Simulation summary

Nb3Al2C2 (P63/mmc), (0001) surface by r2SCAN meta-GGA → surface energy 1.32 J/m2
UTa3 (Fm-3m, no. 225), (110) facet by r²SCAN+rVV10 → surface energy 2.50 J/m2
Zn23Cr7TiSnN32 (Cm, no. 8), (001) facet, no spin by r2SCAN meta-GGA → surface energy 1.05 J/m2
CdF2·2H2O (C2221, no. 20), (111) facet by r²SCAN+rVV10 → surface energy 0.44 J/m2
TiW2Cd (P4/nmm), (001) surface by r2SCAN meta-GGA → surface energy 0.74 J/m2
CaWN2 (P63/mmc, no. 194), (0001) facet by r²SCAN+rVV10 (remark: may be polar) → surface energy 4.13 J/m2
Ni3CuZn4 (I4/mmm), (101) surface, no spin by r2SCAN meta-GGA → surface energy 1.51 J/m2
La2Th3Ge3C (P63/mcm, no. 193), (10-12) facet by r2SCAN meta-GGA → surface energy 1.04 J/m2